Pt2Ge5 in C2/c by LDA -> net moment 0.0 μB per atom
Li2AuGa in F-43m, cubic by r²SCAN -> net moment 0.0 μB per atom
FeIr2 in Immm by r²SCAN -> net moment 0.9 μB per atom
Ca2Ga2O2Se3 in Pnma, orthorhombic by r²SCAN -> net moment 0.0 μB per atom
copper disulfide in Pnnm, orthorhombic by r²SCAN -> net moment 0.0 μB per atom
24R-silicon carbide by r²SCAN+rVV10 -> net moment 0.0 μB per atom
AgIn31Te16Se32 in Cm, monoclinic by r²SCAN+rVV10 -> net moment 0.0 μB per atom
WRu3In2 in Cmmm, orthorhombic by r²SCAN -> net moment 0.0 μB per atom
TiNiSb in F-43m, cubic by r²SCAN+rVV10 -> net moment 0.0 μB per atom
La2Si3O9 in P63/m, hexagonal by r²SCAN -> net moment 0.0 μB per atom
Hg3BeTe4 in I-42m, tetragonal by r²SCAN+rVV10 -> net moment 0.0 μB per atom
NaMnSi2O6 pyroxene by HSE06 (remark: the magnetic order is undecided) -> net moment 0.4 μB per atom
YTa2N4 in Pnma, orthorhombic by r²SCAN -> net moment 0.0 μB per atom
wolframite-type magnesium molybdate by r²SCAN+U -> net moment 0.0 μB per atom
Ti2S in Pnnm, orthorhombic by r²SCAN -> net moment 0.0 μB per atom
Ba8Bi5Te in I-4 by r²SCAN+rVV10 -> net moment 0.0 μB per atom
Ca2MgSi2O7 in P-421m by r²SCAN -> net moment 0.0 μB per atom
Sc6Sb5Se in C2/m by r²SCAN -> net moment 0.0 μB per atom
NaCuMnSe2 in P3m1, trigonal by r²SCAN+rVV10 -> net moment 0.0 μB per atom
Ca3MoO6 in R-3, rhombohedral by r²SCAN+rVV10 -> net moment 0.0 μB per atom
Sr16Ge16O47S in I4/mmm, tetragonal by r²SCANh -> net moment 0.0 μB per atom
tungsten digermanide in Pnma, orthorhombic by r²SCANh -> net moment 0.0 μB per atom
HfCu2P2 in P-3m1 by r²SCAN -> net moment 0.0 μB per atom
Y2RhGa in Fm-3m, cubic by r²SCAN -> net moment 0.0 μB per atom